- rock-salt TiN (Fm-3m), (110) surface, 5.9 Å film: DFT (PBEsol) surface energy γ 3.05 J m⁻²
- rock-salt PbSe (Fm-3m), (110) facet, slab thickness = 13.2 Å: RPBE (remark: doubtful: it includes the strain energy of another functional's geometry) surface energy γ 0.15 J m⁻²
- V2O5 (Pnma), neutral vanadium vacancy defect (Va_V) (5-fold site), supercell size: 28 atoms: DFT (r2SCAN) M_tot per cell 1 μB, maximum spin magnetic moment on a single atom 0.780 μB
- AlIn3P2As2 (P1): DFT (r2SCAN) V/N 25.6 Å³ per atom
- TiGeO4 (Cmmm), (010) facet, slab thickness = 6.5 Å: DFT (PBE) electron affinity (EA) 6.00 eV
- HfTiO4 (P-42_1m), (100) facet, slab thickness = 7.1 Å: DFT (PBE) valence band maximum below the vacuum level 7.62 eV
- Nb4As3P (C2), selenium substituting for arsenic (SeAs) (site 2 of 2), 1 of 12 replaced: DFT (PBE) substitution energy -0.01 eV
- Cd2Hg2Cl3I5 (Pmm2), aluminum substituting for mercury (AlHg) (next to 4 I), 1 of 4 replaced: PBE+D3 (remark: doubtful) M_tot per cell 0.162 μB, maximum spin magnetic moment on a single atom 0.074 μB
- Nb2W3 (Fmmm), (010) facet, slab thickness = 4.5 Å: MACE-MPA-0 (machine-learned potential) surface energy γ 2.64 J m⁻²
- TaWSi4 (Cmmm), (100) facet, slab thickness = 6.9 Å: DFT (PBEsol) work function φ 4.32 eV
- PdTaNbS6 (Cm), neutral palladium interstitial (Pd_i), supercell size: 27 atoms: PBE+D3(BJ) N(E) within ~0.4 eV of EF 0.238 states/eV per atom
- Ta2Mo3 (Fmmm): MACE-MPA-0 (machine-learned potential) Hill shear modulus 92.95 GPa, Young's modulus E in the Hill approximation 251.2 GPa